Simulation summary

compound	symmetry	system	theory	ΔE vs. the undeformed cell [meV/atom]	applied uniaxial stress (σ > 0 for tension) [GPa]
BiSbSe3	R3m	ε_[11-20] = -1.5%, uniaxial	DFT-LDA	1.392	-1.117